{"formula": "the reaction Hacac* → acac* + H* on Ru(0001)", "case": "Hacac: acetylacetone (enol), acac: acetylacetonate", "xc": "r2SCAN+rVV10//rev-vdW-DF2", "remark": "the same calculation in rev-vdW-DF2 missed its lab check", "activation barrier from the adsorbed reactant [eV]": 0.67, "energy of the transition state relative to the gas-phase reactant [eV]": -1.50}
{"formula": "reaction Mo(N(CH3)2)4* → Mo(N(CH3)2)3* + N(CH3)2* on Mo(110) precovered with 24.0 B per nm²", "case": "1.75 nm² cell", "xc": "RPBE//rev-vdW-DF2", "remark": "the saddle has no imaginary mode on a rigid slab; the surface itself rearranges; the search may have missed a lower arrangement of the layer; the top lies below the separated reactants or products", "activation barrier from the adsorbed reactant [eV]": -0.07, "energy of the transition state relative to the gas-phase reactant [eV]": -1.05}
{"formula": "cleavage of hydrogen from surface-bound CH3, with CH2 and H both staying adsorbed, on Mo3Si(110) terminated by silicon", "xc": "RPBE//rev-vdW-DF2", "activation barrier from the adsorbed reactant [eV]": 1.08}
{"formula": "step c-[CH2CH2CH2CHCH2CH2CHCH](ad) → cod(ad) + H(ad) on the (211) facet of Ir", "case": "cod: 1,5-cyclooctadiene", "xc": "RPBE//rev-vdW-DF2", "activation barrier from the adsorbed reactant [eV]": 0.24}
{"formula": "the reaction SiHI3* → SiI3* + H* on Si-terminated NbSi2(10-12)", "xc": "rev-vdW-DF2", "remark": "this method missed its lab check; an adsorbate has partly split; the path may rise further; only an estimate, as no saddle converged", "activation barrier from the adsorbed reactant [eV]": 0.33}
{"formula": "NH2NH* fragmentation step giving NH2* + NH* on an W(110) slab", "xc": "RPBE//rev-vdW-DF2", "activation barrier from the adsorbed reactant [eV]": 0.38}
{"formula": "CH3CH(CH3)NC(CH3)NC(CH3)2O* fragmentation step giving CH3CH(CH3)NC(CH3)N* + CH3C(CH3)O* on an Cu(111) slab", "xc": "optB88-vdW//rev-vdW-DF2", "remark": "the same calculation in rev-vdW-DF2 missed its lab check", "activation barrier from the adsorbed reactant [eV]": 0.75}
{"formula": "reaction Ti(N(CH3)2)(NH2)* → Ti(HN(CH3)2)(NH)* on N/Ti-terminated TiN(100)", "xc": "RPBE//rev-vdW-DF2", "activation barrier from the adsorbed reactant [eV]": 1.77}
{"formula": "the reaction Al(N(CH3)2)Cl2* → AlCl2* + N(CH3)2* on Al/Ni-terminated NiAl(110)", "xc": "r2SCAN+rVV10//rev-vdW-DF2", "remark": "the same calculation in rev-vdW-DF2 missed its lab check", "activation barrier from the adsorbed reactant [eV]": 1.05, "energy of the transition state relative to the gas-phase reactant [eV]": -1.30}
{"formula": "the reaction NH* → H* + N* on Si-terminated tetragonal WSi2(112)", "xc": "RPBE//rev-vdW-DF2", "remark": "the surface itself rearranges", "activation barrier from the adsorbed reactant [eV]": 1.27}
{"formula": "SiCl(CH3)2* fragmentation step giving SiClCH3* + CH3* on an Ni(111) slab", "xc": "rev-vdW-DF2", "remark": "this method missed its lab check", "activation barrier from the adsorbed reactant [eV]": 0.51}
{"formula": "the reaction Mo((CH3)3CN)2(N(CH3)2)* → Mo((CH3)3CN)(N(CH3)2)* + (CH3)3CN* on Si-terminated hexagonal MoSi2(10-11)", "xc": "RPBE//rev-vdW-DF2", "activation barrier from the adsorbed reactant [eV]": 1.00}
{"formula": "reaction cyclo[CH(SiI)CHCHCHCH]* → cyclo[CH(Si)CHCHCHCH]* + I* on Si-terminated CoSi2(111)", "xc": "RPBE//rev-vdW-DF2", "activation barrier from the adsorbed reactant [eV]": 0.19}
{"formula": "bond cleavage in Mo(NH)Cl4* yielding Mo(NH)Cl3* and Cl* on the Mo/N-terminated (001) facet of β-phase Mo2N", "xc": "optB88-vdW//rev-vdW-DF2", "remark": "the same calculation in rev-vdW-DF2 missed its lab check", "activation barrier from the adsorbed reactant [eV]": 0.20}
{"formula": "CCCO* fragmentation step giving C2* + CO* on an Rh(211) slab", "xc": "rev-vdW-DF2", "remark": "this method missed its lab check", "activation barrier from the adsorbed reactant [eV]": 0.51}
{"formula": "reaction AlH(dmap)* → Al(dmap)* + H* on Al-terminated θ-CuAl2(001)", "case": "dmap: 1-dimethylamino-2-propoxide", "xc": "rev-vdW-DF2", "remark": "this method missed its lab check; the saddle has no imaginary mode on a rigid slab; the surface itself rearranges", "activation barrier from the adsorbed reactant [eV]": 0.61}